{"compound": "rhombohedral CsCoS2", "space_group": "R3m", "system": "on the lattice of CsIrS2", "method": "DFT-HSE06", "electron effective mass [m_e]": 0.58}
{"compound": "trigonal NaTlZn2P2", "space_group": "P-3m1", "method": "DFT-PBEsol", "electron effective mass [m_e]": 0.31}
{"compound": "monoclinic Cs2Rb2AgAuP2", "space_group": "C2", "system": "+2.4% shear strain between [010] and [100]", "method": "DFT-PBEsol", "electron effective mass [m_e]": 0.43}
{"compound": "C2H6Cl5TaTe", "space_group": "Cmc21", "method": "rVV10", "remark": "doubtful", "electron effective mass [m_e]": 4.50}
{"compound": "rhombohedral ZnIn4P4Se", "space_group": "R3m", "system": "+2.4% biaxial strain in the (0001) plane", "method": "DFT-r2SCAN", "electron effective mass [m_e]": 0.07}
{"compound": "C7H5NO5", "space_group": "P-1", "method": "r2SCAN+D3(BJ)", "electron effective mass [m_e]": 3.50}
{"compound": "hexagonal KZnAs", "space_group": "P63/mmc", "method": "DFT-PBEsol", "electron effective mass [m_e]": 0.05}
{"compound": "C22H10Cl4N2", "space_group": "P-1", "system": "at 4 GPa", "method": "r2SCAN+D3(BJ)", "electron effective mass [m_e]": 1.18}
{"compound": "NaAs3O4I2", "space_group": "Amm2", "method": "DFT-HSE06", "electron effective mass [m_e]": 0.33}
{"compound": "monoclinic Zn2Al2N2SO", "space_group": "Pm", "method": "DFT-PBEsol", "electron effective mass [m_e]": 0.23}
{"compound": "Y2SiCrO8", "space_group": "I-4", "system": "on the lattice of Y2SiMoO8", "method": "mBJ", "electron effective mass [m_e]": 4.69}
{"compound": "Hg2Zn5S7", "space_group": "I-4m2", "system": "-3% biaxial strain in the (001) plane", "method": "DFT-HSE06", "electron effective mass [m_e]": 0.21}
{"compound": "monoclinic Rb2Na2Pb4SbAs3", "space_group": "Cm", "system": "+2% biaxial strain in the (001) plane, other dimensions held", "method": "DFT-PBEsol", "remark": "doubtful: the gap is so narrow that the bands may be inverted", "electron effective mass [m_e]": 0.25}
{"compound": "triclinic C11H12FIN4O3", "space_group": "P1", "method": "TASK", "remark": "doubtful", "electron effective mass [m_e]": 2.42}
{"compound": "triclinic C22H24S2", "space_group": "P-1", "system": "at 1 GPa", "method": "rVV10", "remark": "doubtful", "electron effective mass [m_e]": 5.47}
{"compound": "tetragonal CO2 (carbon dioxide)", "space_group": "P42/mnm", "method": "TASK", "electron effective mass [m_e]": 2.36}
{"compound": "trigonal InGa7Se7S", "space_group": "P3m1", "system": "at 3 GPa", "method": "PBEsol+D3", "remark": "doubtful", "electron effective mass [m_e]": 0.34}
{"compound": "tetragonal Nb4Ir4Ga2BiSb", "space_group": "I-4", "method": "DFT-PBEsol", "remark": "doubtful", "electron effective mass [m_e]": 0.24}
{"compound": "monoclinic Zn4SeTe2S", "space_group": "Cm", "system": "+1.6% uniaxial strain along [001]", "method": "DFT-HSE06", "electron effective mass [m_e]": 0.16}
{"compound": "trigonal Cd2Hg3ZnS6", "space_group": "P3m1", "method": "TASK", "electron effective mass [m_e]": 0.15}
{"compound": "ZrS3", "space_group": "P21/m", "system": "+4.5% shear strain between [001] and [010]", "method": "HSE06+D3", "electron effective mass [m_e]": 0.69}
{"compound": "orthorhombic Cu2ScInS4", "space_group": "P2221", "method": "DFT-r2SCAN", "electron effective mass [m_e]": 0.33}
{"compound": "tetragonal Sc3Ga2N5", "space_group": "I-4m2", "method": "DFT-PBEsol", "electron effective mass [m_e]": 0.81}
{"compound": "orthorhombic Fr8ZrSnTe8", "space_group": "Amm2", "method": "DFT-r2SCAN", "electron effective mass [m_e]": 0.77}